First-principles data

With HSE06 hybrid DFT, we obtain for a Sr-on-Hf substitution complexed with the Cu interstitial (Sr_Hf–Cu_i) in monoclinic HfO2 (charge 0, spin 1/2, about C1 symmetry, nucleus: Cu with 4 O at 1.90 to 1.93 Å and 2 Hf at 2.55 Å, part of the defect and with the most spin) (remark: not checked against measurements) a copper-63 quadrupolar coupling constant of 16.0 MHz and an EFG asymmetry (V_xx − V_yy)/V_zz of 0.54.